Compound	Symmetry	Case	Method	Seebeck coefficient α for a doping density of 1e+18/cm³ at 900 K [uV/K]	Seebeck coefficient α for a doping density of 1e+19/cm³ at 900 K [uV/K]	Seebeck coefficient α for a doping density of 1e+20/cm³ at 900 K [uV/K]	Seebeck coefficient α for a doping density of 1e+21/cm³ at 900 K [uV/K]
AlN (aluminum nitride)	R3m, rhombohedral	p-type conduction	r²SCAN+SOC	832	634	437	248